r2SCAN gives an N dangling bond (backed by three Ga) near the interface of HfO2 on GaN(0001) (1.1 Å into the GaN from interface 2, the N face, (000-1), of GaN against HfO2, total charge +1, reaction: N-H + H on an anion → bare N + H2) (remark: one path at one site in one model; not checked against measurements) an E$_{IS}$ relative to isolated DB⁰ + H$_2$(g) + h⁺ at the GaN VBM of -3.74 eV.